[vdW-DF-cx] Ba2Sr2HfTiS8 (space group Amm2) (remark: doubtful: it includes the strain energy of another functional's geometry): energy of mixing from BaSrTiS4 and BaSrHfS4 in the I4mm structure = 0.849 meV/atom